formula  case  theory  remark  ¹³⁹La isotropic hyperfine coupling constant [MHz]  ¹³⁹La dipolar hyperfine term A_dip (A∥ = A_iso + 2A_dip) [MHz]
hexagonal lanthanum oxide  Al_La–N_O complex, charge 0, spin 1/2, on the O site with 6 La at a mean 2.73 Å, about Cs symmetry, nucleus: La with 6 O at 2.38 to 2.75 Å and 1 N at 2.70 Å, 2.7 Å from the atom with the most spin, mean of 2 alike  PBEsol on HSE06 geometries  this charge is never the stable one; the isotropic part lacks core polarization  -18.9  2.70